DFT results

compound; symmetry; method; spectral width of the hyperbolic regime [eV]; average imaginary part of the interband relative permittivity (800–2500 nm)
AlIr2MgLa2; Ibam; r2SCAN; 0.00; 39